Formula; Symmetry; Method; Calculated E_g [eV]
FeNi2PdPt; P21/m; hybrid DFT (HSE06); 0.0